Relaxed structures from a DFT study of the reaction H2O → OH* + H* (dissociative adsorption) on bare monoclinic HfO2(-111)

They can include metastable forms, forms that only their symmetry keeps from distorting, and reference structures, such as a clean host or a free molecule. Many lattices were held, and may come from another functional. Learned potentials proposed many of the starting structures, and made any amorphous part.

A slab (2 H, 36 Hf and 73 O atoms), relaxed in r2SCAN+rVV10 with the first 36 atoms held:
111
Lattice="11.8704 0 0 -4.9449 11.0328 0 0 0 22.5" pbc="T T F"
O 7.925 3.174 6
O 2.319 6.852 6
O -3.286 10.529 6
O 10.59 0.415 6.448
O 4.985 4.093 6.448
O -0.62 7.771 6.448
O 4.385 0.5 6.553
O -1.22 4.177 6.553
O 5.045 7.855 6.553
O 8.164 0.628 6.949
Hf 9.442 2.306 6.904
O 2.559 4.306 6.949
Hf 3.837 5.984 6.904
O -3.046 7.983 6.949
Hf -1.768 9.662 6.904
O 1.771 1.988 7.136
O 8.036 5.665 7.136
O 2.431 9.343 7.136
Hf 3.791 2.556 7.16
Hf -1.815 6.234 7.16
Hf 4.451 9.911 7.16
Hf 6.25 0.095 7.445
Hf 0.579 0.316 7.425
Hf 0.645 3.773 7.445
Hf 6.844 3.994 7.425
Hf 6.91 7.45 7.445
Hf 1.239 7.671 7.425
O 5.826 2.099 7.943
O 0.221 5.776 7.943
O 6.486 9.454 7.943
O -0.571 2.208 8.154
O 5.695 5.886 8.154
O 0.089 9.564 8.154
O 8.513 3.061 8.492
O 2.908 6.738 8.492
O -2.697 10.416 8.492
O 3.746 2.903 9.128
O -1.867 6.585 9.131
O 4.398 10.253 9.131
O 6.639 0.185 9.497
O 1.028 3.86 9.495
O 7.301 7.537 9.499
O 0.224 0.264 9.731
O 6.497 3.943 9.733
O 0.889 7.623 9.73
Hf 5.489 2.025 10.03
Hf -0.131 5.713 10.043
Hf 6.148 9.378 10.028
O 4.209 0.435 10.164
O -1.395 4.106 10.178
O 4.875 7.786 10.183
Hf -0.286 2.25 10.267
Hf 5.987 5.926 10.273
Hf 0.37 9.602 10.268
Hf 8.539 3.542 10.502
Hf 2.936 7.213 10.493
Hf -2.674 10.901 10.489
O 9.642 1.676 10.584
O 4.048 5.351 10.584
O -1.562 9.038 10.599
Hf 8.374 0.085 10.738
Hf 2.769 3.756 10.73
Hf -2.82 7.426 10.764
O 1.756 1.849 11.027
O 2.417 9.197 11.043
O 8.026 5.521 11.051
O 7.221 1.922 11.279
O 1.632 5.591 11.252
O -3.988 9.274 11.269
O 4.513 2.868 11.648
O 5.163 10.232 11.643
O -1.111 6.538 11.651
O -0.253 2.751 12.27
O 6.026 6.429 12.279
O 0.428 10.167 12.26
O 8.826 3.583 12.622
O 3.251 7.262 12.611
O -2.394 10.964 12.597
O 8.026 0.008 12.834
O 2.43 3.688 12.82
O -3.16 7.373 12.867
Hf 1.404 1.805 13.325
Hf 7.605 2.015 13.329
Hf 7.686 5.474 13.341
Hf 2 5.689 13.295
Hf 2.077 9.132 13.283
Hf -3.63 9.392 13.312
O 0.871 7.481 13.368
O 0.196 0.139 13.594
Hf 4.465 3.234 13.615
O 6.477 3.799 13.604
Hf 5.107 10.59 13.613
Hf -1.136 6.917 13.694
O 0.104 5.17 13.834
Hf -0.567 10.848 13.834
O 5.714 1.468 13.907
Hf -1.187 3.497 13.864
Hf 5.078 7.159 13.868
O 6.34 8.852 13.865
O 9.47 1.611 14.215
O 3.873 5.284 14.204
O -1.805 9.07 14.221
O 3.266 1.692 14.308
O -2.334 5.352 14.344
O 3.902 9.046 14.319
O 0.326 2.61 14.764
O 6.595 6.279 14.773
O 0.871 9.787 14.774
H 0.207 8.378 15.48
O -0.233 7.497 15.722
H -0.87 7.71 16.414

A slab (2 H, 36 Hf and 73 O atoms), relaxed in r2SCAN+rVV10 with the first 36 atoms held:
111
Lattice="11.8704 0 0 -4.9449 11.0328 0 0 0 22.5" pbc="T T F"
O 7.925 3.174 6
O 2.319 6.852 6
O -3.286 10.529 6
O 10.59 0.415 6.448
O 4.985 4.093 6.448
O -0.62 7.771 6.448
O 4.385 0.5 6.553
O -1.22 4.177 6.553
O 5.045 7.855 6.553
O 8.164 0.628 6.949
Hf 9.442 2.306 6.904
O 2.559 4.306 6.949
Hf 3.837 5.984 6.904
O -3.046 7.983 6.949
Hf -1.768 9.662 6.904
O 1.771 1.988 7.136
O 8.036 5.665 7.136
O 2.431 9.343 7.136
Hf 3.791 2.556 7.16
Hf -1.815 6.234 7.16
Hf 4.451 9.911 7.16
Hf 6.25 0.095 7.445
Hf 0.579 0.316 7.425
Hf 0.645 3.773 7.445
Hf 6.844 3.994 7.425
Hf 6.91 7.45 7.445
Hf 1.239 7.671 7.425
O 5.826 2.099 7.943
O 0.221 5.776 7.943
O 6.486 9.454 7.943
O -0.571 2.208 8.154
O 5.695 5.886 8.154
O 0.089 9.564 8.154
O 8.513 3.061 8.492
O 2.908 6.738 8.492
O -2.697 10.416 8.492
O 3.747 2.904 9.128
O -1.876 6.588 9.135
O 4.396 10.242 9.133
O 6.637 0.177 9.499
O 1.026 3.862 9.497
O 7.306 7.535 9.505
O 0.219 0.257 9.733
O 6.502 3.948 9.738
O 0.896 7.631 9.726
Hf 5.489 2.026 10.028
Hf 6.159 9.368 10.032
Hf -0.148 5.726 10.06
O 4.211 0.438 10.181
O -1.399 4.103 10.182
O 4.875 7.785 10.184
Hf -0.285 2.253 10.261
Hf 5.997 5.933 10.275
Hf 0.36 9.603 10.274
Hf 8.539 3.541 10.503
Hf 2.941 7.198 10.475
Hf -2.686 10.899 10.479
O 9.637 1.671 10.572
O 4.053 5.351 10.582
O -1.568 9.052 10.59
Hf 8.381 0.088 10.731
Hf 2.763 3.759 10.726
Hf -2.788 7.416 10.81
O 1.751 1.855 11.01
O 8.03 5.523 11.077
O 2.417 9.187 11.053
O 7.214 1.911 11.277
O 1.637 5.601 11.253
O -3.985 9.266 11.29
O 4.511 2.869 11.646
O 5.158 10.224 11.647
O -1.097 6.556 11.651
O -0.272 2.725 12.266
O 6.029 6.443 12.281
O 0.415 10.117 12.294
O 8.813 3.553 12.61
O 3.241 7.272 12.602
O -2.402 10.988 12.574
O 2.423 3.687 12.813
O 3.066 11.025 12.832
O -3.125 7.382 12.943
Hf 2.124 9.077 13.21
Hf 1.378 1.818 13.315
Hf 7.589 1.998 13.328
Hf 7.694 5.463 13.346
Hf 1.986 5.688 13.298
Hf -3.636 9.4 13.34
O 0.892 7.485 13.474
O 0.187 0.141 13.583
Hf 4.462 3.24 13.608
O 6.472 3.79 13.602
Hf 5.103 10.588 13.615
O 0.092 5.131 13.774
Hf -0.659 10.884 13.795
O 5.7 1.447 13.908
Hf -1.213 3.479 13.862
Hf -1.118 6.88 13.867
Hf 5.088 7.151 13.876
O 6.335 8.856 13.903
O 9.454 1.589 14.216
O 3.87 5.283 14.189
O 3.252 1.7 14.294
O 3.886 9.038 14.312
O -1.838 9.222 14.295
O -2.361 5.27 14.352
O 0.313 2.604 14.762
O 6.59 6.265 14.777
O 0.879 9.818 14.843
H 0.524 9.046 15.333
O -0.525 7.249 15.739
H -1.12 7.351 16.486

A slab (2 H, 36 Hf and 73 O atoms), relaxed in r2SCAN+rVV10 with the first 36 atoms held:
111
Lattice="11.8704 0 0 -4.9449 11.0328 0 0 0 22.5" pbc="T T F"
O 7.925 3.174 6
O 2.319 6.852 6
O -3.286 10.529 6
O 10.59 0.415 6.448
O 4.985 4.093 6.448
O -0.62 7.771 6.448
O 4.385 0.5 6.553
O -1.22 4.177 6.553
O 5.045 7.855 6.553
O 8.164 0.628 6.949
Hf 9.442 2.306 6.904
O 2.559 4.306 6.949
Hf 3.837 5.984 6.904
O -3.046 7.983 6.949
Hf -1.768 9.662 6.904
O 1.771 1.988 7.136
O 8.036 5.665 7.136
O 2.431 9.343 7.136
Hf 3.791 2.556 7.16
Hf -1.815 6.234 7.16
Hf 4.451 9.911 7.16
Hf 6.25 0.095 7.445
Hf 0.579 0.316 7.425
Hf 0.645 3.773 7.445
Hf 6.844 3.994 7.425
Hf 6.91 7.45 7.445
Hf 1.239 7.671 7.425
O 5.826 2.099 7.943
O 0.221 5.776 7.943
O 6.486 9.454 7.943
O -0.571 2.208 8.154
O 5.695 5.886 8.154
O 0.089 9.564 8.154
O 8.513 3.061 8.492
O 2.908 6.738 8.492
O -2.697 10.416 8.492
O 3.73 2.875 9.127
O -1.873 6.554 9.135
O 4.391 10.242 9.134
O 6.632 0.168 9.5
O 1.021 3.862 9.494
O 7.292 7.529 9.501
O 0.229 0.259 9.729
O 6.496 3.941 9.723
O 0.893 7.617 9.726
Hf 5.497 2.023 10.039
Hf -0.126 5.697 10.032
Hf 6.141 9.381 10.03
O -1.392 4.105 10.23
O 4.883 7.783 10.227
O 4.23 0.426 10.258
Hf -0.281 2.24 10.268
Hf 5.979 5.912 10.274
Hf 0.371 9.585 10.272
Hf 8.527 3.516 10.514
O 4.022 5.366 10.541
Hf 2.932 7.211 10.49
O -1.586 9.02 10.535
Hf -2.674 10.884 10.492
O 9.651 1.671 10.57
Hf 2.763 3.763 10.73
Hf -2.842 7.422 10.747
Hf 8.368 0.093 10.754
O 1.772 1.834 11.035
O 8.024 5.502 11.057
O 2.425 9.195 11.061
O 7.232 1.915 11.272
O 1.613 5.6 11.277
O -3.99 9.266 11.277
O 4.528 2.98 11.591
O -1.074 6.591 11.644
O 5.177 10.254 11.635
O -0.233 2.716 12.269
O 5.977 6.304 12.304
O 0.345 9.883 12.303
O 3.194 7.254 12.618
O -2.391 10.912 12.612
O 8.765 3.55 12.658
O 2.435 3.672 12.825
O -3.188 7.331 12.837
O 3.073 11.012 12.844
Hf 1.404 1.78 13.346
Hf 1.998 5.681 13.335
Hf 2.091 9.099 13.311
Hf -3.61 9.337 13.329
Hf 7.597 1.963 13.431
Hf 7.662 5.419 13.362
O 5.574 1.41 13.455
O 0.237 0.091 13.649
Hf 4.454 3.192 13.57
Hf -1.142 6.888 13.619
Hf 5.133 10.569 13.605
Hf -1.191 3.453 13.844
O 6.472 3.724 13.799
O 0.082 5.147 13.788
O 0.894 7.469 13.756
O 6.35 8.802 13.805
Hf -0.576 10.821 13.801
Hf 5.067 7.123 13.882
O 9.613 1.573 14.095
O 3.852 5.289 14.225
O -1.745 8.943 14.23
O 3.267 1.671 14.342
O -2.335 5.346 14.322
O 3.924 9.019 14.325
O 0.344 2.62 14.767
O 6.593 6.275 14.787
O 1.046 10.102 14.782
H 6.732 0.181 15.28
O 7.321 1.061 15.461
H 6.933 1.531 16.205

A slab (2 H, 36 Hf and 73 O atoms), relaxed in r2SCAN+rVV10 with the first 36 atoms held:
111
Lattice="11.8704 0 0 -4.9449 11.0328 0 0 0 22.5" pbc="T T F"
O 7.925 3.174 6
O 2.319 6.852 6
O -3.286 10.529 6
O 10.59 0.415 6.448
O 4.985 4.093 6.448
O -0.62 7.771 6.448
O 4.385 0.5 6.553
O -1.22 4.177 6.553
O 5.045 7.855 6.553
O 8.164 0.628 6.949
Hf 9.442 2.306 6.904
O 2.559 4.306 6.949
Hf 3.837 5.984 6.904
O -3.046 7.983 6.949
Hf -1.768 9.662 6.904
O 1.771 1.988 7.136
O 8.036 5.665 7.136
O 2.431 9.343 7.136
Hf 3.791 2.556 7.16
Hf -1.815 6.234 7.16
Hf 4.451 9.911 7.16
Hf 6.25 0.095 7.445
Hf 0.579 0.316 7.425
Hf 0.645 3.773 7.445
Hf 6.844 3.994 7.425
Hf 6.91 7.45 7.445
Hf 1.239 7.671 7.425
O 5.826 2.099 7.943
O 0.221 5.776 7.943
O 6.486 9.454 7.943
O -0.571 2.208 8.154
O 5.695 5.886 8.154
O 0.089 9.564 8.154
O 8.513 3.061 8.492
O 2.908 6.738 8.492
O -2.697 10.416 8.492
O 3.737 2.896 9.131
O -1.859 6.581 9.128
O 4.398 10.262 9.132
O 6.64 0.182 9.499
O 1.033 3.862 9.497
O 7.293 7.538 9.495
O 0.229 0.268 9.73
O 6.489 3.941 9.731
O 0.891 7.621 9.733
Hf 5.488 2.022 10.028
Hf -0.116 5.702 10.029
Hf 6.134 9.39 10.043
O 4.215 0.431 10.185
O -1.397 4.113 10.165
O 4.87 7.784 10.18
Hf -0.29 2.247 10.269
Hf 5.979 5.927 10.267
Hf 0.382 9.604 10.273
Hf 8.536 3.546 10.49
Hf 2.934 7.219 10.501
Hf -2.669 10.891 10.494
O 9.648 1.683 10.6
O 4.036 5.353 10.584
O -1.557 9.028 10.584
Hf 2.768 3.762 10.739
Hf -2.836 7.434 10.73
Hf 8.39 0.071 10.765
O 1.757 1.841 11.044
O 8.021 5.527 11.026
O 2.421 9.198 11.051
O 7.222 1.918 11.27
O 1.616 5.599 11.279
O -3.973 9.269 11.252
O 4.504 2.878 11.643
O -1.093 6.545 11.647
O 5.154 10.215 11.652
O -0.233 2.812 12.261
O 6.01 6.424 12.272
O 0.419 10.104 12.279
O 8.815 3.61 12.599
O 3.22 7.26 12.622
O -2.356 10.938 12.612
O 2.421 3.685 12.834
O -3.176 7.364 12.819
O 8.05 0.017 12.867
Hf 1.415 1.777 13.285
Hf 7.58 2.036 13.313
Hf 7.668 5.481 13.324
Hf 1.999 5.692 13.329
Hf 2.079 9.151 13.34
Hf -3.606 9.365 13.296
O 0.21 0.125 13.372
Hf 4.446 3.233 13.612
O 6.461 3.815 13.599
Hf -1.141 6.911 13.614
O 0.871 7.476 13.603
Hf 5.128 10.592 13.694
Hf -1.228 3.493 13.835
O 6.368 8.845 13.834
O 5.679 1.495 13.864
O 0.107 5.146 13.908
Hf 5.077 7.171 13.866
Hf -0.529 10.836 13.867
O 9.404 1.714 14.221
O 3.863 5.288 14.218
O -1.734 8.959 14.205
O 3.24 1.691 14.32
O -2.34 5.37 14.31
O 3.93 9.028 14.344
O 0.212 2.436 14.774
O 6.591 6.287 14.765
O 0.987 9.955 14.772
H 11.411 1.014 15.49
O 10.969 0.137 15.731
H 10.336 0.353 16.426

A slab (2 H, 36 Hf and 73 O atoms), relaxed in r2SCAN+rVV10 with the first 36 atoms held:
111
Lattice="11.8704 0 0 -4.9449 11.0328 0 0 0 22.5" pbc="T T F"
O 7.924 3.174 6
O 2.319 6.852 6
O -3.286 10.529 6
O 10.59 0.416 6.448
O 4.985 4.093 6.448
O -0.62 7.771 6.448
O 4.385 0.5 6.553
O -1.22 4.177 6.553
O 5.045 7.855 6.553
O 8.164 0.628 6.949
Hf 9.442 2.306 6.904
O 2.559 4.306 6.949
Hf 3.837 5.984 6.904
O -3.046 7.983 6.949
Hf -1.768 9.662 6.904
O 1.771 1.988 7.136
O 8.036 5.665 7.136
O 2.431 9.343 7.136
Hf 3.79 2.556 7.16
Hf -1.815 6.234 7.16
Hf 4.451 9.911 7.16
Hf 6.25 0.095 7.445
Hf 0.579 0.316 7.425
Hf 0.645 3.773 7.445
Hf 6.844 3.994 7.425
Hf 6.91 7.45 7.445
Hf 1.239 7.671 7.425
O 5.826 2.098 7.943
O 0.221 5.776 7.943
O 6.486 9.454 7.943
O -0.571 2.208 8.154
O 5.695 5.886 8.154
O 0.09 9.564 8.154
O 8.513 3.06 8.492
O 2.908 6.738 8.492
O -2.697 10.416 8.492
O 3.73 2.88 9.127
O -1.873 6.553 9.136
O 4.392 10.242 9.131
O 6.63 0.169 9.498
O 1.022 3.863 9.495
O 7.295 7.527 9.501
O 0.23 0.26 9.728
O 6.495 3.942 9.724
O 0.892 7.617 9.726
Hf 5.496 2.025 10.038
Hf -0.124 5.697 10.032
Hf 6.144 9.38 10.027
O -1.391 4.105 10.231
O 4.882 7.784 10.218
O 4.228 0.426 10.252
Hf -0.281 2.241 10.269
Hf 5.979 5.913 10.274
Hf 0.37 9.587 10.273
Hf 8.528 3.514 10.516
Hf 2.933 7.213 10.49
O -1.585 9.02 10.538
Hf -2.674 10.886 10.493
O 9.651 1.67 10.568
O 4.024 5.367 10.55
Hf 8.366 0.095 10.746
Hf 2.764 3.763 10.733
Hf -2.841 7.423 10.747
O 1.768 1.836 11.038
O 8.025 5.5 11.062
O 2.422 9.197 11.059
O 7.229 1.916 11.267
O 1.615 5.603 11.279
O -3.989 9.267 11.277
O 4.518 2.966 11.596
O -1.074 6.589 11.645
O 5.181 10.253 11.627
O -0.246 2.705 12.277
O 5.984 6.33 12.298
O 0.348 9.9 12.305
O 3.197 7.264 12.621
O -2.389 10.911 12.612
O 8.786 3.536 12.661
O 2.431 3.676 12.829
O -3.183 7.337 12.836
O 3.085 11.021 12.829
Hf 1.404 1.782 13.347
Hf 2 5.686 13.335
Hf 2.088 9.11 13.31
Hf -3.606 9.34 13.328
Hf 7.587 1.966 13.431
Hf 7.664 5.423 13.356
O 5.579 1.415 13.482
O 0.237 0.094 13.646
Hf 4.452 3.195 13.576
Hf -1.142 6.89 13.62
Hf 5.139 10.57 13.593
O 6.464 3.743 13.738
O 0.894 7.473 13.749
O 0.082 5.147 13.793
O 6.35 8.809 13.807
Hf -0.576 10.824 13.815
Hf -1.192 3.457 13.854
Hf 5.071 7.128 13.879
O 9.589 1.564 14.17
O 3.854 5.295 14.221
O -1.743 8.946 14.233
O 3.263 1.669 14.338
O -2.335 5.349 14.321
O 3.925 9.04 14.333
O 0.343 2.618 14.772
O 6.595 6.277 14.781
O 1.05 10.102 14.784
H 6.713 0.224 15.289
O 7.239 1.137 15.45
H 8.047 0.947 15.938

A slab (2 H, 36 Hf and 73 O atoms), relaxed in r2SCAN+rVV10 with the first 36 atoms held:
111
Lattice="11.8704 0 0 -4.9449 11.0328 0 0 0 22.5" pbc="T T F"
O 7.925 3.174 6
O 2.319 6.852 6
O -3.286 10.529 6
O 10.59 0.415 6.448
O 4.985 4.093 6.448
O -0.62 7.771 6.448
O 4.385 0.5 6.553
O -1.22 4.177 6.553
O 5.045 7.855 6.553
O 8.164 0.628 6.949
Hf 9.442 2.306 6.904
O 2.559 4.306 6.949
Hf 3.837 5.984 6.904
O -3.046 7.983 6.949
Hf -1.768 9.662 6.904
O 1.771 1.988 7.136
O 8.036 5.665 7.136
O 2.431 9.343 7.136
Hf 3.791 2.556 7.16
Hf -1.815 6.234 7.16
Hf 4.451 9.911 7.16
Hf 6.25 0.095 7.445
Hf 0.579 0.316 7.425
Hf 0.645 3.773 7.445
Hf 6.844 3.994 7.425
Hf 6.91 7.45 7.445
Hf 1.239 7.671 7.425
O 5.826 2.099 7.943
O 0.221 5.776 7.943
O 6.486 9.454 7.943
O -0.571 2.208 8.154
O 5.695 5.886 8.154
O 0.089 9.564 8.154
O 8.513 3.061 8.492
O 2.908 6.738 8.492
O -2.697 10.416 8.492
O 3.752 2.913 9.123
O -1.88 6.593 9.142
O 4.395 10.244 9.131
O 6.636 0.174 9.498
O 1.026 3.867 9.492
O 7.314 7.532 9.51
O 0.211 0.255 9.736
O 6.515 3.962 9.745
O 0.894 7.633 9.728
Hf 5.489 2.024 10.024
Hf -0.142 5.724 10.041
Hf 6.166 9.367 10.041
O 4.213 0.44 10.182
O -1.399 4.103 10.169
O 4.875 7.784 10.164
Hf -0.288 2.252 10.258
Hf 6 5.943 10.279
Hf 0.352 9.611 10.291
Hf 8.544 3.546 10.506
Hf 2.94 7.208 10.475
Hf -2.696 10.89 10.479
O 9.639 1.666 10.579
O 4.061 5.359 10.599
O -1.572 9.043 10.563
Hf 8.376 0.082 10.725
Hf 2.766 3.763 10.712
Hf -2.796 7.443 10.831
O 1.752 1.858 10.996
O 8.043 5.54 11.12
O 2.395 9.191 11.068
O 1.639 5.603 11.249
O 7.206 1.905 11.27
O -3.988 9.265 11.303
O 4.52 2.878 11.636
O -1.089 6.536 11.646
O 5.122 10.189 11.644
O -0.253 2.761 12.257
O 6.061 6.508 12.281
O 0.352 10.066 12.332
O -2.361 10.98 12.538
O 8.823 3.509 12.587
O 3.26 7.274 12.593
O 2.438 3.691 12.794
O 3.044 11.029 12.834
O -3.008 7.475 13.022
Hf 2.079 9.078 13.222
Hf 1.394 1.817 13.292
Hf 7.58 2 13.316
Hf 2.038 5.673 13.291
O 0.139 0.174 13.436
Hf 7.695 5.479 13.357
Hf -3.65 9.472 13.434
O 0.927 7.426 13.51
Hf 4.475 3.273 13.591
O 6.49 3.82 13.576
Hf 5.075 10.589 13.604
Hf -1.051 6.686 13.781
O 5.695 1.489 13.932
Hf -1.224 3.384 13.876
O 0.166 5.046 13.87
Hf 5.093 7.189 13.875
Hf -0.707 10.964 13.859
O 6.32 8.9 13.96
O 9.444 1.577 14.226
O 3.9 5.295 14.182
O 3.25 1.773 14.28
O 9.521 5.166 14.321
O 3.858 9.04 14.308
O -2.172 9.828 14.724
O 0.313 2.52 14.763
O 6.597 6.287 14.771
O 0.821 9.806 14.838
H 0.421 9.034 15.299
O -0.96 7.653 15.494
H -1.555 8.409 15.646

A slab (2 H, 36 Hf and 73 O atoms), relaxed in r2SCAN+rVV10 with the first 36 atoms held:
111
Lattice="11.8704 0 0 -4.9449 11.0328 0 0 0 22.5" pbc="T T F"
O 7.925 3.174 6
O 2.319 6.852 6
O -3.286 10.529 6
O 10.59 0.415 6.448
O 4.985 4.093 6.448
O -0.62 7.771 6.448
O 4.385 0.5 6.553
O -1.22 4.177 6.553
O 5.045 7.855 6.553
O 8.164 0.628 6.949
Hf 9.442 2.306 6.904
O 2.559 4.306 6.949
Hf 3.837 5.984 6.904
O -3.046 7.983 6.949
Hf -1.768 9.662 6.904
O 1.771 1.988 7.136
O 8.036 5.665 7.136
O 2.431 9.343 7.136
Hf 3.791 2.556 7.16
Hf -1.815 6.234 7.16
Hf 4.451 9.911 7.16
Hf 6.25 0.095 7.445
Hf 0.579 0.316 7.425
Hf 0.645 3.773 7.445
Hf 6.844 3.994 7.425
Hf 6.91 7.45 7.445
Hf 1.239 7.671 7.425
O 5.826 2.099 7.943
O 0.221 5.776 7.943
O 6.486 9.454 7.943
O -0.571 2.208 8.154
O 5.695 5.886 8.154
O 0.089 9.564 8.154
O 8.513 3.061 8.492
O 2.908 6.738 8.492
O -2.697 10.416 8.492
O 3.73 2.869 9.129
O -1.871 6.566 9.128
O 4.4 10.244 9.13
O 6.63 0.179 9.507
O 1.027 3.858 9.496
O 7.296 7.539 9.5
O 0.228 0.26 9.729
O 6.49 3.936 9.724
O 0.889 7.628 9.735
Hf 5.488 2.024 10.029
Hf -0.121 5.708 10.025
Hf 6.149 9.381 10.031
O -1.389 4.108 10.204
O 4.883 7.782 10.201
O 4.222 0.425 10.254
Hf -0.284 2.241 10.269
Hf 5.982 5.915 10.27
Hf 0.364 9.608 10.337
Hf 8.538 3.535 10.499
Hf 2.935 7.202 10.472
Hf -2.673 10.886 10.507
O 9.642 1.672 10.565
O 4.031 5.351 10.552
O -1.582 9.031 10.569
Hf 8.378 0.088 10.733
Hf 2.762 3.758 10.731
Hf -2.842 7.431 10.74
O 1.757 1.833 11.044
O 8.022 5.507 11.03
O 2.446 9.187 11.033
O 7.22 1.918 11.275
O 1.616 5.611 11.262
O -3.983 9.285 11.285
O 4.523 2.915 11.62
O -1.086 6.58 11.626
O 5.176 10.242 11.636
O -0.277 2.704 12.277
O 5.984 6.353 12.284
O 0.407 9.953 12.368
O 8.807 3.557 12.621
O 3.205 7.259 12.599
O -2.384 10.941 12.674
O 2.413 3.701 12.796
O -3.221 7.323 12.805
O 3.084 11.016 12.816
Hf 2.122 9.062 13.219
Hf 1.381 1.791 13.332
Hf 7.583 1.982 13.33
Hf 7.676 5.445 13.339
Hf 1.991 5.678 13.321
Hf -3.592 9.337 13.336
O 0.21 0.101 13.624
Hf 4.461 3.255 13.585
Hf -1.146 6.891 13.597
Hf 5.125 10.571 13.608
O 6.486 3.772 13.656
O 0.907 7.455 13.721
O 5.661 1.456 13.823
O 0.087 5.126 13.792
O 6.357 8.816 13.825
Hf -1.211 3.47 13.864
Hf 5.085 7.141 13.873
Hf -0.664 10.903 14.028
O -1.709 8.846 14.105
O 9.452 1.584 14.218
O 3.857 5.291 14.212
O 3.235 1.795 14.276
O -2.34 5.349 14.317
O 3.932 9.017 14.307
O 0.302 2.599 14.772
O 6.596 6.272 14.774
O 1.156 9.992 14.813
H 1.091 9.742 15.738
O -1.187 10.765 15.944
H 3.462 0.546 16.361

A slab (2 H, 36 Hf and 73 O atoms), relaxed in r2SCAN+rVV10 with the first 36 atoms held:
111
Lattice="11.8704 0 0 -4.9449 11.0328 0 0 0 22.5" pbc="T T F"
O 7.925 3.174 6
O 2.319 6.852 6
O -3.286 10.529 6
O 10.59 0.415 6.448
O 4.985 4.093 6.448
O -0.62 7.771 6.448
O 4.385 0.5 6.553
O -1.22 4.177 6.553
O 5.045 7.855 6.553
O 8.164 0.628 6.949
Hf 9.442 2.306 6.904
O 2.559 4.306 6.949
Hf 3.837 5.984 6.904
O -3.046 7.983 6.949
Hf -1.768 9.662 6.904
O 1.771 1.988 7.136
O 8.036 5.665 7.136
O 2.431 9.343 7.136
Hf 3.791 2.556 7.16
Hf -1.815 6.234 7.16
Hf 4.451 9.911 7.16
Hf 6.25 0.095 7.445
Hf 0.579 0.316 7.425
Hf 0.645 3.773 7.445
Hf 6.844 3.994 7.425
Hf 6.91 7.45 7.445
Hf 1.239 7.671 7.425
O 5.826 2.099 7.943
O 0.221 5.776 7.943
O 6.486 9.454 7.943
O -0.571 2.208 8.154
O 5.695 5.886 8.154
O 0.089 9.564 8.154
O 8.513 3.061 8.492
O 2.908 6.738 8.492
O -2.697 10.416 8.492
O 3.747 2.904 9.128
O -1.876 6.587 9.135
O 4.396 10.242 9.133
O 6.638 0.177 9.499
O 1.026 3.862 9.497
O 7.306 7.535 9.505
O 0.219 0.256 9.733
O 6.502 3.948 9.738
O 0.896 7.632 9.726
Hf 5.489 2.026 10.028
Hf 6.159 9.368 10.032
Hf -0.148 5.726 10.061
O 4.211 0.438 10.181
O -1.398 4.103 10.184
O 4.875 7.785 10.184
Hf -0.284 2.252 10.261
Hf 5.997 5.933 10.275
Hf 0.361 9.603 10.274
Hf 8.539 3.54 10.503
Hf 2.941 7.199 10.475
Hf -2.685 10.899 10.479
O 9.637 1.67 10.571
O 4.053 5.352 10.583
O -1.568 9.052 10.591
Hf 8.381 0.088 10.732
Hf 2.764 3.759 10.726
Hf -2.787 7.416 10.811
O 1.751 1.855 11.01
O 8.029 5.523 11.078
O 2.417 9.186 11.054
O 7.215 1.911 11.277
O 1.637 5.601 11.253
O -3.985 9.265 11.29
O 4.511 2.869 11.646
O 5.159 10.224 11.648
O -1.097 6.557 11.651
O -0.274 2.721 12.266
O 6.027 6.442 12.282
O 0.416 10.117 12.294
O 8.814 3.552 12.611
O 3.239 7.272 12.603
O -2.402 10.989 12.575
O 2.423 3.687 12.813
O 3.067 11.025 12.832
O -3.127 7.38 12.943
Hf 2.125 9.077 13.21
Hf 1.378 1.817 13.315
Hf 7.589 1.998 13.328
Hf 7.694 5.463 13.346
Hf 1.985 5.688 13.298
Hf -3.635 9.399 13.34
O 0.892 7.487 13.484
O 0.188 0.139 13.585
Hf 4.462 3.241 13.607
O 6.471 3.791 13.6
Hf 5.104 10.588 13.616
O 0.092 5.128 13.769
Hf -0.658 10.884 13.795
O 5.701 1.448 13.908
Hf -1.213 3.477 13.863
Hf -1.119 6.879 13.87
Hf 5.087 7.15 13.877
O 6.336 8.855 13.902
O 9.454 1.589 14.218
O 3.869 5.283 14.189
O 3.253 1.7 14.294
O 3.887 9.037 14.312
O -1.832 9.217 14.289
O -2.361 5.268 14.353
O 0.314 2.605 14.763
O 6.588 6.263 14.777
O 0.883 9.824 14.845
H 0.531 9.058 15.343
O -0.53 7.23 15.745
H -1.106 7.247 16.513
